| formula | system | theory | remark | result |
|---|---|---|---|---|
| pristine NiSi(010) in the Pnma setting with b as the smallest lattice parameter | surface Si atom (bonded to 4 Ni and Si, and to Br of the adsorbate; 0.1 Å above the adsorbate-free surface's top heavy atom; one of 2 alike) beside reacted TiBr4 (split into Br3Ti (on Ni and Si) and Br (on Si)), adsorption density 0.89 nm⁻² | PBEsol ΔSCF on r²SCAN+rVV10 geometries | its lab check passed, but had no case like this; the thin slab distorts; the surface is metastable, as it has a lower form; other products may be lower | core-level Si 2p3/2 binding energy (from the Fermi level, calibrated to one measured line) 99.99 eV; core-level Si 2p3/2 binding-energy shift (relative to the substrate's own line) 0.22 eV |
| amorphous SiO$_{2}$ with a surface fluorine density of 4.1 nm⁻² | surface Si atom (bonded to 3 O, and to C of the adsorbate; 3.3 Å below the adsorbate-free surface's top heavy atom) beside reacted CF2 (inserted into a surface Si-O bond), adsorption density 0.69 nm⁻² | r²SCAN ΔSCF on r²SCAN+rVV10 geometries | its lab check passed, but had no case like this; one small patch, and a learned potential made the glass; the surface is metastable, as it has a lower form; other products may be lower | core-level Si 2p3/2 binding energy (from the vacuum level of the adsorbate-free surface, calibrated to one measured line) 108.94 eV; core-level Si 2p3/2 binding-energy shift (relative to the substrate's own line) -0.56 eV; initial-state part of the Si 2p3/2 shift (relative to the substrate's own line) -0.37 eV; final-state (screening) part of the Si 2p3/2 shift (relative to the substrate's own line) -0.19 eV |
| Si(100)-(2×1), with one NH2 and one H on each dimer, and every NH2 on the same side of the row | surface Si atom (bonded to N and Si, and to F and N of the adsorbate; 0.4 Å below the adsorbate-free surface's top heavy atom) beside reacted NF3 (split into N (on Si) and 3 × F (on Si)), coverage 0.85 per nm² | HSE06 ΔSCF on r²SCAN+rVV10 geometries | other products may be lower | core-level Si 2p3/2 binding energy (from the vacuum level of the adsorbate-free surface, calibrated to one measured line) 105.84 eV; core-level Si 2p3/2 binding-energy shift (relative to the substrate's own line) 2.48 eV |
| bare (001) surface of C54-TiSi$_{2}$ | surface Si atom (bonded to 2 Si and 4 Ti, and to Si of the adsorbate; 0.1 Å below the adsorbate-free surface's top heavy atom; one of 2 alike) beside reacted SiCl2 (split into Si (on Si and Ti) and 2 × Cl (on Ti)), adsorption density 0.64 nm⁻² | r²SCAN ΔSCF on r²SCAN+rVV10 geometries | its lab check passed, but had no case like this; the thin slab distorts; the surface is metastable, as it has a lower form; other products may be lower | core-level Si 2p3/2 binding energy (from the Fermi level, calibrated to one measured line) 99.06 eV; core-level Si 2p3/2 binding-energy shift (relative to the substrate's own line) 0.08 eV; initial-state part of the Si 2p3/2 shift (relative to the substrate's own line) 0.13 eV; final-state (screening) part of the Si 2p3/2 shift (relative to the substrate's own line) -0.05 eV |
| Ge(100)-(2×1) with one OH and one H coadsorbed on each dimer in a non-alternating arrangement along the row | Si atom (in C4H13N2Si; bonded to H and 2 N, and to O of the surface) of the adsorbed product of the step O-H* + SiH(NMe2)3 → O-SiH(NMe2)2* + HNMe2, adsorption density 0.78 nm⁻² | HSE06 ΔSCF on r²SCAN+rVV10 geometries | its lab check passed, but had no case like this; the product may have lower forms | core-level Si 2p3/2 binding energy (from the vacuum level of the adsorbate-free surface, calibrated to one measured line) 105.78 eV |
| beta-Si$_{3}$N$_{4}$ (0001) (clean surface) | surface Si atom (bonded to 3 N, and to O of the adsorbate; 0.3 Å below the adsorbate-free surface's top heavy atom) beside intact adsorbed H2O2, adsorption density 0.67 nm⁻² | r²SCAN ΔSCF on r²SCAN+rVV10 geometries | its lab check passed, but had no case like this; the surface is metastable, as it has a lower form; at best metastable, as a reacted form is lower | core-level Si 2p3/2 binding energy (from the vacuum level of the adsorbate-free surface, calibrated to one measured line) 107.32 eV; core-level Si 2p3/2 binding-energy shift (relative to the substrate's own line) 0.51 eV; initial-state part of the Si 2p3/2 shift (relative to the substrate's own line) 0.38 eV; final-state (screening) part of the Si 2p3/2 shift (relative to the substrate's own line) 0.13 eV |
| Si0.5Ge0.5(100)-(2×1), with one Cl on each dimer atom | surface Si atom (bonded to Cl and Ge, and to 2 O of the adsorbate; 1.4 Å below the adsorbate-free surface's top heavy atom) beside reacted O2 (split into 2 × O (on Si)), coverage 0.82 per nm² | HSE06 ΔSCF on r²SCAN+rVV10 geometries | one random arrangement of the alloy; other products may be lower | core-level Si 2p3/2 binding energy (from the vacuum level of the adsorbate-free surface, calibrated to one measured line) 107.67 eV; core-level Si 2p3/2 binding-energy shift (relative to the substrate's own line) 2.23 eV |
| hydroxylated monoclinic HfO2(-111), with 2.3 terminal OH and 2.3 bridging OH per nm² | Si atom (bonded to O and 3 C) of intact adsorbed SiMe3(OH), coverage 0.76 per nm² | r²SCAN ΔSCF on r²SCAN+rVV10 geometries | its lab check passed, but had no case like this | core-level Si 2p3/2 binding energy (from the vacuum level of the adsorbate-free surface, calibrated to one measured line) 106.20 eV |
| clean (11$\bar{2}$0) surface of the 4H polytype of SiC | surface Si atom (bonded to 3 C, and to Cl of the adsorbate; 0.2 Å below the adsorbate-free surface's top heavy atom; one of 2 alike) beside reacted BCl3 (split into BCl2 (on C and Si) and Cl (on Si)), adsorption density 0.93 nm⁻² | HSE06 ΔSCF on r²SCAN+rVV10 geometries | its lab check passed, but had no case like this; other products may be lower | core-level Si 2p3/2 binding energy (from the vacuum level of the adsorbate-free surface, calibrated to one measured line) 105.93 eV; core-level Si 2p3/2 binding-energy shift (relative to the substrate's own line) 0.36 eV |
| clean CoSi$_{2}$(111) surface with Si–Co–Si trilayer termination | surface Si atom (bonded to 3 Co and 3 Si, and to N of the adsorbate; 0.1 Å below the adsorbate-free surface's top heavy atom) beside intact adsorbed benzotriazole, adsorption density 0.91 nm⁻² | RPBE ΔSCF on r²SCAN+rVV10 geometries | its lab check passed, but had no case like this | core-level Si 2p3/2 binding energy (from the Fermi level, calibrated to one measured line) 99.77 eV; core-level Si 2p3/2 binding-energy shift (relative to the substrate's own line) 0.28 eV |
| clean W(110) surface | Si atom (bonded to N and 3 C) of intact adsorbed trimethyl(pyrrolidino)silane, adsorption density 0.88 nm⁻² | r²SCAN ΔSCF on r²SCAN+rVV10 geometries | its lab check passed, but had no case like this; the hole is probably overscreened in this small cell | core-level Si 2p3/2 binding energy (from the Fermi level, calibrated to one measured line) 101.26 eV |
| amorphous Al$_{2}$O$_{3}$ with a surface fluorine density of 7.2 nm⁻² | Si atom (bonded to H and 3 Cl) of intact adsorbed SiHCl3, adsorption density 0.90 nm⁻² | PBEsol ΔSCF on r²SCAN+rVV10 geometries | its lab check passed, but had no case like this; one small patch, and a learned potential made the glass; the surface is metastable, as it has a lower form; at best metastable, as a reacted form is lower | core-level Si 2p3/2 binding energy (from the vacuum level of the adsorbate-free surface, calibrated to one measured line) 109.42 eV |
| a-Si$_{2}$N$_{2}$O carrying 1.7 NH$_{2}$, 3.4 OH and 3.4 NH groups per square nanometre | surface Si atom (bonded to 2 O and N, and to O of the adsorbate; 1.7 Å below the adsorbate-free surface's top heavy atom) beside reacted O3 (split into O2 (on Si) and H2NO (with NH2 from the slab, with no bond to the surface)), adsorption density 0.85 nm⁻² | PBEsol ΔSCF on r²SCAN+rVV10 geometries | its lab check passed, but had no case like this; one small patch, and a learned potential made the glass; the surface is metastable, as it has a lower form; other products may be lower | core-level Si 2p3/2 binding energy (from the vacuum level of the adsorbate-free surface, calibrated to one measured line) 107.11 eV; core-level Si 2p3/2 binding-energy shift (relative to the substrate's own line) 0.65 eV |
| pristine (101) facet of anatase TiO$_{2}$ | Si atom (bonded to 2 H and 2 I) of intact adsorbed SiH2I2, adsorption density 0.86 nm⁻² | HSE06 ΔSCF on r²SCAN+rVV10 geometries | its lab check passed, but had no case like this; at best metastable, as a reacted form is lower | core-level Si 2p3/2 binding energy (from the vacuum level of the adsorbate-free surface, calibrated to one measured line) 107.62 eV |